Calculated properties

Compound  Symmetry  Functional  Result
ordered AlAs$_{0.5}$Sb$_{0.5}$  #156  DFT-LDA  C$_{13}$ 30.42 GPa; C$_{33}$ 135.1 GPa; C$_{44}$ 28.44 GPa; VRH Poisson's ratio 0.264; empirical Vickers hardness estimate 5.350 GPa; longitudinal sound speed in the polycrystalline material 5.183 km/s
zinc silicon nitride  #160  DFT-LDA  C$_{13}$ 106.8 GPa; C$_{33}$ 404.5 GPa; C$_{44}$ 77.15 GPa
ordered Sn$_{0.5}$Si$_{0.5}$C  #156  DFT-LDA  C$_{13}$ 54.15 GPa; C$_{33}$ 454.9 GPa; C$_{44}$ 107.8 GPa; VRH Poisson's ratio 0.199; empirical Vickers hardness estimate 20.42 GPa; longitudinal sound speed in the polycrystalline material 7.997 km/s
L10 PdHg  -  DFT (PBE)  C$_{13}$ 106.9 GPa; C$_{33}$ 134.5 GPa; C$_{44}$ 48.06 GPa; VRH Poisson's ratio 0.380; longitudinal sound speed in the polycrystalline material 3.328 km/s; transverse sound velocity v$_t$ of the polycrystalline aggregate 1.465 km/s
ordered Zr$_{0.5}$Hf$_{0.5}$N  #123  DFT (PBEsol)  C$_{13}$ 110.9 GPa; C$_{33}$ 611.9 GPa; C$_{44}$ 125.9 GPa; VRH Poisson's ratio 0.251; longitudinal sound speed in the polycrystalline material 6.884 km/s; transverse sound velocity v$_t$ of the polycrystalline aggregate 3.970 km/s
ScGa$_2$AlO$_6$  #146  r2SCAN meta-GGA  C$_{13}$ 124.6 GPa; C$_{33}$ 338.1 GPa; C$_{44}$ 93.10 GPa; VRH Poisson's ratio 0.298; longitudinal sound speed in the polycrystalline material 8.252 km/s; transverse sound velocity v$_t$ of the polycrystalline aggregate 4.423 km/s
YI  P-3m1  rVV10  C$_{13}$ 11.45 GPa; C$_{33}$ 45.28 GPa; C$_{44}$ 7.06 GPa; VRH Poisson's ratio 0.326
Ga3ScO6  R3  r2SCAN meta-GGA  C$_{13}$ 130.7 GPa; C$_{33}$ 326.2 GPa; C$_{44}$ 83.90 GPa; VRH Poisson's ratio 0.313; longitudinal sound speed in the polycrystalline material 7.689 km/s; transverse sound velocity v$_t$ of the polycrystalline aggregate 4.008 km/s